Computed values

compound  case  theory  remark  result
near-interface Si dangling bond (3 × N back bonds) with SH added, Si₃N₄ on polar GaN faces  depth 1.0 Å in a-Si₃N₄ from interface 2 with the N face (000-1) of GaN  HISS  one site in one model; shallow levels aren't counted; a lower structure may be missing; the passivant also bonds to other atoms; the passivant doesn't stay bonded at the defect; the defect moves or rebonds away from this site; a nearby site is lower; a lower state of another sort isn't counted  thermodynamically stable charge state for EF at the GaN valence band maximum 4 e; q (EF at GaN CBM) 0.00 e
extra oxygen atom in an interstitial position near the SiO₂/SiC(1-100) boundary (4H polytype)  1.8 Å into the 4H-SiC from interface 2, bonded to 1 C + 1 Si at charge +2, bonded to 3 Si at charge -2, Fermi level at the VBM of 4H-SiC, against O2 molecules  r²SCAN  one site in one model; includes a wider rearrangement of the stack; the defect moves or rebonds away from this site; not checked against measurements  formation energy of the defect with charge q = 0 -1.47 eV